Relaxed structures from a DFT study of Mg on Se's site in free-standing monolayer 2H-WSe2

They can include metastable forms and reference structures, such as a clean host or a free molecule. Learned potentials proposed many of the starting structures, and made any amorphous part.

A slab (MgSe71W36, charge +2), relaxed in rev-vdW-DF2:
108
Lattice="19.8263 0 0 -9.9132 17.1701 0 0 0 19" pbc="T T F"
Se -0.004 1.905 7.481
Se 3.299 1.928 7.614
Se 16.516 1.926 7.61
Se -1.674 4.758 7.61
Se 1.667 4.754 7.614
Se -8.281 16.202 7.609
Se 8.273 16.201 7.609
Se 6.602 1.916 7.677
Se 9.909 1.913 7.69
Se 13.215 1.916 7.677
Se 4.959 4.771 7.678
Se 8.259 4.77 7.69
Se 11.558 4.77 7.689
Se 14.858 4.771 7.677
Se -3.316 7.623 7.676
Se -0.004 7.626 7.668
Se 3.308 7.622 7.677
Se 6.609 7.629 7.69
Se 9.909 7.628 7.694
Se 13.209 7.629 7.689
Se -4.967 10.487 7.688
Se -1.66 10.488 7.677
Se 1.652 10.488 7.677
Se 4.958 10.486 7.69
Se 8.258 10.486 7.689
Se 11.559 10.486 7.688
Se -6.622 13.348 7.675
Se 3.305 13.35 7.677
Se 6.614 13.348 7.677
Se 9.909 13.344 7.677
Se -3.312 13.35 7.677
Se -0.004 13.352 7.68
Se -4.963 16.216 7.668
Se -1.656 16.219 7.677
Se 1.648 16.219 7.678
Se 4.955 16.215 7.669
W -0.004 0.082 9.227
W -1.582 2.817 9.228
W 1.569 2.814 9.236
W 3.249 0.027 9.308
W 16.569 0.027 9.307
W 14.891 2.859 9.349
W -0.004 5.662 9.308
W 16.531 5.7 9.348
W 8.269 14.328 9.349
W 11.55 14.328 9.348
W 6.596 0.007 9.355
W 9.909 0 9.364
W 13.221 0.008 9.355
W 4.927 2.858 9.35
W 8.248 2.863 9.371
W 11.569 2.863 9.371
W 3.287 5.699 9.35
W 6.605 5.721 9.371
W 9.909 5.721 9.377
W 13.213 5.721 9.37
W -1.66 8.571 9.354
W 1.652 8.571 9.354
W 4.951 8.574 9.371
W 8.257 8.582 9.377
W 11.561 8.582 9.376
W 14.867 8.574 9.37
W -3.31 11.443 9.363
W -0.004 11.438 9.359
W 3.302 11.443 9.364
W 6.612 11.449 9.371
W 9.909 11.443 9.37
W 13.206 11.449 9.37
W -4.973 14.308 9.354
W -1.662 14.31 9.359
W 1.654 14.31 9.359
W 4.965 14.308 9.355
Se 3.209 1.901 10.994
Se 6.58 1.906 11.042
Se 9.909 1.905 11.049
Se 13.238 1.907 11.041
Se 16.609 1.901 10.995
Se -1.607 4.691 10.992
Se 1.598 4.691 10.994
Se 4.94 4.76 11.039
Se 14.878 4.761 11.037
Se -3.297 7.607 11.04
Se -0.004 7.583 11.01
Se 3.288 7.607 11.041
Se -4.961 10.491 11.047
Se -1.655 10.48 11.04
Se 1.646 10.48 11.041
Se 4.952 10.49 11.048
Se -6.626 13.373 11.04
Se -3.317 13.359 11.04
Se -0.004 13.352 11.037
Se 3.309 13.359 11.041
Se 6.618 13.373 11.041
Se 9.91 13.365 11.037
Se -5.001 16.236 11.01
Se -1.666 16.217 11.041
Se 1.658 16.218 11.041
Se 4.993 16.237 11.01
Se -8.306 16.294 10.992
Se 8.299 16.295 10.994
Se 8.253 4.765 11.058
Se 11.565 4.766 11.058
Se 6.601 7.626 11.058
Se 9.909 7.629 11.061
Se 13.217 7.627 11.057
Se 8.257 10.494 11.058
Se 11.561 10.495 11.057
Mg -0.049 1.876 11.519

A slab (MgSe71W36, charge +1, net moment 1 μB), relaxed in rev-vdW-DF2:
108
Lattice="19.8263 0 0 -9.9132 17.1701 0 0 0 19" pbc="T T F"
Se -0.02 1.897 7.558
Se -1.674 4.807 7.616
Se -8.239 16.179 7.616
Se 3.277 1.926 7.679
Se 6.595 1.917 7.72
Se 9.908 1.915 7.729
Se 13.218 1.918 7.715
Se 16.513 1.918 7.65
Se 1.654 4.736 7.68
Se 4.946 4.763 7.727
Se 8.25 4.768 7.732
Se 11.554 4.769 7.724
Se 14.856 4.774 7.701
Se -3.316 7.642 7.695
Se 0.005 7.64 7.694
Se 3.305 7.615 7.72
Se 6.602 7.622 7.732
Se 9.902 7.625 7.728
Se 13.207 7.631 7.713
Se -4.959 10.491 7.708
Se -1.649 10.498 7.702
Se 1.661 10.495 7.713
Se 4.96 10.485 7.729
Se 8.255 10.483 7.724
Se 11.56 10.484 7.713
Se -6.605 13.34 7.695
Se 9.91 13.34 7.701
Se -3.298 13.354 7.702
Se 0.009 13.36 7.714
Se 3.314 13.356 7.718
Se 6.618 13.35 7.715
Se -4.947 16.216 7.694
Se -1.646 16.223 7.713
Se 1.658 16.224 7.718
Se 4.966 16.222 7.711
Se 8.267 16.204 7.651
W 0.069 0.017 9.254
W 3.269 -0.001 9.342
W 1.536 2.794 9.32
W -1.606 2.912 9.254
W -0.019 5.693 9.342
W 6.604 0.003 9.39
W 9.916 0.002 9.402
W 13.231 0.011 9.395
W 16.567 0.027 9.353
W 4.921 2.852 9.397
W 8.246 2.86 9.411
W 11.57 2.864 9.407
W 14.892 2.87 9.377
W -3.298 5.722 9.365
W 3.278 5.697 9.397
W 6.596 5.716 9.415
W 9.906 5.72 9.412
W 13.213 5.726 9.396
W -1.657 8.583 9.377
W 1.652 8.579 9.39
W 4.948 8.573 9.411
W 8.254 8.58 9.412
W 11.561 8.582 9.402
W 14.866 8.583 9.39
W -3.303 11.447 9.386
W 0.003 11.446 9.39
W 3.308 11.448 9.402
W 6.613 11.45 9.407
W 9.913 11.442 9.396
W 13.214 11.445 9.389
W -8.259 14.315 9.364
W -4.961 14.305 9.376
W -1.652 14.311 9.39
W 1.662 14.314 9.398
W 4.973 14.315 9.395
W 8.279 14.324 9.377
Se 3.202 1.88 11.038
Se 16.618 1.927 11.029
Se -1.627 4.743 11.033
Se 1.578 4.695 11.037
Se -0.007 7.603 11.044
Se -4.984 16.224 11.044
Se -8.27 16.252 11.033
Se 8.326 16.29 11.029
Se 6.579 1.9 11.081
Se 9.912 1.908 11.086
Se 13.247 1.916 11.075
Se 4.929 4.754 11.086
Se 8.251 4.764 11.096
Se 11.569 4.77 11.088
Se 14.882 4.774 11.06
Se -3.299 7.622 11.059
Se 3.282 7.609 11.081
Se 6.599 7.625 11.096
Se 9.911 7.63 11.091
Se 13.22 7.632 11.079
Se -4.955 10.494 11.069
Se -1.652 10.487 11.066
Se 1.649 10.487 11.075
Se 4.955 10.492 11.086
Se 8.263 10.495 11.088
Se 11.568 10.495 11.079
Se -6.614 13.364 11.059
Se -3.309 13.358 11.066
Se 0.002 13.356 11.072
Se 3.317 13.363 11.079
Se 6.63 13.376 11.075
Se 9.924 13.363 11.06
Se -1.658 16.216 11.075
Se 1.666 16.223 11.079
Se 4.998 16.241 11.054
Mg -0.257 1.763 11.442

A slab (MgSe71W36, net moment 2 μB), relaxed in rev-vdW-DF2:
108
Lattice="19.8263 0 0 -9.9132 17.1701 0 0 0 19" pbc="T T F"
Se 0 1.908 7.634
Se 3.325 1.905 7.671
Se 6.613 1.912 7.735
Se 9.913 1.91 7.749
Se 13.214 1.912 7.735
Se 16.501 1.905 7.672
Se -1.661 4.789 7.671
Se 1.66 4.788 7.672
Se 4.961 4.772 7.734
Se 8.263 4.771 7.749
Se 11.564 4.771 7.749
Se 14.865 4.772 7.735
Se -3.31 7.633 7.735
Se 0 7.639 7.726
Se 3.31 7.632 7.735
Se 6.611 7.632 7.749
Se 13.215 7.632 7.749
Se -4.959 10.491 7.748
Se -1.654 10.495 7.739
Se 1.654 10.495 7.739
Se 4.959 10.491 7.748
Se 8.261 10.491 7.749
Se 11.565 10.491 7.749
Se -6.61 13.349 7.735
Se 6.61 13.349 7.735
Se 9.913 13.35 7.734
Se -3.303 13.351 7.739
Se 0 13.354 7.743
Se 3.303 13.351 7.739
Se -8.249 16.2 7.673
Se -4.95 16.212 7.726
Se -1.649 16.216 7.739
Se 1.649 16.216 7.739
Se 4.95 16.212 7.727
Se 8.249 16.199 7.672
Se 9.913 7.631 7.755
W -0.001 0.01 9.309
W -1.643 2.858 9.307
W 1.645 2.856 9.308
W 3.284 0.012 9.375
W 6.607 0.003 9.413
W 9.913 -0.001 9.424
W 13.219 0.003 9.414
W 16.543 0.011 9.375
W 4.941 2.856 9.401
W 8.256 2.862 9.428
W 11.57 2.861 9.428
W 14.885 2.856 9.402
W -3.292 5.713 9.402
W -0.001 5.699 9.374
W 3.292 5.713 9.401
W 6.607 5.722 9.426
W 9.913 5.722 9.434
W 13.219 5.722 9.426
W -4.954 8.581 9.428
W -1.654 8.582 9.413
W 1.654 8.582 9.414
W 4.954 8.581 9.428
W 8.26 8.586 9.434
W 11.566 8.585 9.434
W -3.304 11.447 9.424
W 0 11.444 9.422
W 3.304 11.447 9.424
W 9.913 11.449 9.426
W -6.611 11.451 9.428
W 6.611 11.451 9.428
W -8.264 14.324 9.402
W -4.96 14.308 9.413
W -1.654 14.31 9.422
W 1.654 14.309 9.422
W 4.96 14.308 9.414
W 8.264 14.324 9.402
Se 3.24 1.902 11.061
Se 6.587 1.907 11.096
Se 9.913 1.906 11.106
Se 13.239 1.907 11.096
Se 16.588 1.902 11.061
Se -1.615 4.716 11.061
Se 1.614 4.715 11.06
Se 4.94 4.76 11.088
Se 8.255 4.766 11.111
Se 11.571 4.766 11.111
Se 14.886 4.76 11.088
Se -3.293 7.613 11.096
Se 0 7.604 11.074
Se 3.293 7.613 11.096
Se 6.603 7.628 11.111
Se 9.913 7.631 11.115
Se 13.223 7.628 11.111
Se -4.955 10.493 11.106
Se -1.651 10.486 11.102
Se 1.651 10.486 11.102
Se 4.955 10.493 11.106
Se 8.261 10.499 11.111
Se 11.565 10.499 11.111
Se -6.619 13.374 11.096
Se -3.31 13.359 11.101
Se 0 13.354 11.101
Se 3.31 13.359 11.102
Se 6.619 13.373 11.096
Se 9.913 13.374 11.089
Se -4.98 16.23 11.075
Se -1.659 16.219 11.102
Se 1.659 16.218 11.102
Se 4.98 16.23 11.075
Se -8.289 16.276 11.06
Se 8.289 16.275 11.062
Mg 0.001 1.911 11.366

A slab (MgSe71W36, charge -1, net moment 1 μB), relaxed in rev-vdW-DF2:
108
Lattice="19.8263 0 0 -9.9132 17.1701 0 0 0 19" pbc="T T F"
Se -0.001 1.893 7.695
Se 3.295 1.903 7.721
Se 16.531 1.904 7.721
Se -1.655 4.812 7.683
Se 1.654 4.81 7.685
Se -3.308 7.638 7.75
Se 0 7.661 7.733
Se -1.654 10.507 7.749
Se 1.654 10.507 7.75
Se -6.603 13.34 7.746
Se 6.603 13.341 7.747
Se 9.913 13.335 7.742
Se -8.233 16.179 7.688
Se -4.952 16.215 7.745
Se 4.954 16.216 7.746
Se 8.235 16.181 7.69
Se 6.6 1.91 7.761
Se 9.913 1.911 7.774
Se 13.226 1.911 7.761
Se 4.95 4.765 7.759
Se 8.258 4.764 7.774
Se 11.568 4.764 7.774
Se 14.875 4.765 7.758
Se 3.307 7.637 7.75
Se 6.606 7.624 7.766
Se 9.913 7.621 7.773
Se 13.219 7.625 7.766
Se -4.956 10.49 7.76
Se 4.956 10.49 7.761
Se 8.258 10.481 7.762
Se 11.568 10.481 7.761
Se -3.301 13.357 7.753
Se 0 13.364 7.758
Se 3.302 13.357 7.754
Se -1.65 16.222 7.761
Se 1.651 16.222 7.761
W -1.606 2.924 9.347
W 1.604 2.92 9.348
W 9.916 17.112 9.33
W 6.604 0 9.437
W 9.913 -0.001 9.447
W 13.223 0.001 9.437
W 4.931 2.853 9.427
W 14.895 2.854 9.427
W -3.283 5.724 9.421
W -0.001 5.734 9.389
W 3.282 5.723 9.422
W 6.599 5.719 9.447
W 13.227 5.719 9.446
W -4.952 8.583 9.441
W -1.653 8.599 9.424
W 1.652 8.598 9.425
W 4.952 8.583 9.442
W 8.257 8.579 9.448
W 11.569 8.579 9.448
W -6.607 11.444 9.439
W 6.607 11.444 9.439
W 9.913 11.437 9.435
W -3.303 11.452 9.437
W 0 11.454 9.434
W 3.303 11.452 9.437
W -8.258 14.304 9.41
W -4.956 14.307 9.429
W -1.654 14.312 9.439
W 1.654 14.313 9.439
W 4.957 14.307 9.429
W 8.259 14.305 9.41
W -6.635 17.152 9.401
W 6.635 17.154 9.402
W 8.251 2.856 9.452
W 11.575 2.856 9.452
W 9.913 5.716 9.454
Se 3.205 1.905 11.072
Se 6.577 1.904 11.121
Se 9.913 1.905 11.129
Se 13.249 1.905 11.121
Se 16.621 1.907 11.072
Se -1.603 4.757 11.097
Se 1.601 4.755 11.096
Se 4.927 4.759 11.109
Se 8.251 4.764 11.13
Se 11.575 4.764 11.13
Se 14.899 4.76 11.108
Se -3.289 7.625 11.11
Se 0 7.629 11.089
Se 3.289 7.624 11.11
Se 6.599 7.626 11.127
Se 9.913 7.627 11.129
Se 13.227 7.627 11.126
Se -4.953 10.494 11.119
Se -1.65 10.497 11.114
Se 1.65 10.497 11.115
Se 4.953 10.494 11.119
Se 8.26 10.493 11.122
Se 11.566 10.493 11.121
Se -6.616 13.364 11.108
Se -3.309 13.36 11.117
Se 0 13.358 11.117
Se 3.31 13.36 11.117
Se 6.616 13.364 11.109
Se 9.913 13.359 11.095
Se -8.29 16.239 11.087
Se -4.981 16.223 11.098
Se -1.659 16.218 11.122
Se 1.66 16.218 11.123
Se 4.981 16.224 11.098
Se 8.293 16.241 11.086
Mg -0.003 1.829 11.317

A slab (MgSe71W36, charge -2), relaxed in rev-vdW-DF2:
108
Lattice="19.8263 0 0 -9.9132 17.1701 0 0 0 19" pbc="T T F"
Se 3.339 1.889 7.727
Se 16.492 1.889 7.73
Se -1.652 4.808 7.728
Se 1.651 4.805 7.73
Se -8.23 16.2 7.73
Se 8.227 16.197 7.726
Se 0.001 1.908 7.768
Se 6.617 1.906 7.781
Se 9.914 1.908 7.794
Se 13.212 1.906 7.78
Se 4.957 4.769 7.781
Se 8.261 4.768 7.796
Se 11.566 4.768 7.796
Se 14.871 4.77 7.781
Se -3.306 7.638 7.781
Se 0.001 7.65 7.766
Se 3.306 7.637 7.78
Se 6.608 7.632 7.796
Se 9.914 7.631 7.801
Se 13.219 7.632 7.796
Se -4.956 10.494 7.793
Se -1.653 10.501 7.782
Se 1.653 10.5 7.782
Se 4.956 10.493 7.792
Se 8.26 10.494 7.795
Se 11.567 10.494 7.796
Se 6.603 13.349 7.78
Se -6.604 13.351 7.78
Se -3.298 13.351 7.782
Se 0 13.354 7.786
Se 3.298 13.35 7.782
Se 9.914 13.356 7.78
Se -4.941 16.208 7.768
Se -1.645 16.213 7.783
Se 1.645 16.213 7.782
Se 4.941 16.207 7.767
W 4.952 2.847 9.447
W 14.876 2.848 9.446
W 1.698 2.882 9.377
W 18.137 2.889 9.378
W -3.289 5.726 9.447
W -0.002 5.734 9.429
W 3.289 5.725 9.447
W -8.251 14.322 9.446
W 8.251 14.321 9.446
W 9.907 17.123 9.378
W -6.599 17.168 9.429
W 6.602 17.163 9.428
W 8.26 2.857 9.473
W 11.568 2.857 9.472
W 6.605 5.721 9.47
W 9.913 5.72 9.478
W 13.222 5.721 9.47
W -4.951 8.586 9.472
W -1.649 8.595 9.458
W 1.65 8.595 9.458
W 4.951 8.586 9.472
W 8.259 8.587 9.477
W 11.568 8.587 9.478
W -3.3 11.45 9.469
W 0 11.448 9.465
W 3.3 11.449 9.468
W -6.605 11.452 9.472
W 6.605 11.45 9.472
W 9.913 11.452 9.469
W -4.947 14.306 9.459
W -1.65 14.308 9.466
W 1.651 14.307 9.465
W 4.947 14.305 9.458
W -3.297 17.163 9.459
W 0 17.165 9.469
W 3.297 17.163 9.458
Se 3.257 1.899 11.12
Se 6.593 1.901 11.142
Se 13.235 1.9 11.141
Se 16.574 1.899 11.116
Se -1.618 4.731 11.119
Se 1.618 4.73 11.116
Se 4.936 4.758 11.128
Se 14.892 4.757 11.127
Se -3.29 7.621 11.141
Se 0 7.623 11.126
Se 3.29 7.62 11.141
Se -1.65 10.492 11.148
Se 1.65 10.492 11.147
Se -6.611 13.374 11.142
Se -3.304 13.357 11.148
Se 0 13.354 11.146
Se 3.304 13.357 11.148
Se 6.611 13.372 11.14
Se 9.914 13.38 11.127
Se -4.965 16.221 11.126
Se -1.654 16.215 11.148
Se 1.654 16.214 11.148
Se 4.965 16.221 11.125
Se -8.28 16.268 11.116
Se 8.277 16.262 11.119
Se 9.914 1.903 11.151
Se 8.254 4.765 11.153
Se 11.573 4.765 11.152
Se 6.602 7.628 11.152
Se 9.914 7.631 11.156
Se 13.225 7.628 11.152
Se -4.952 10.496 11.151
Se 4.953 10.495 11.15
Se 8.261 10.502 11.152
Se 11.566 10.502 11.152
Mg 0.005 1.908 11.274
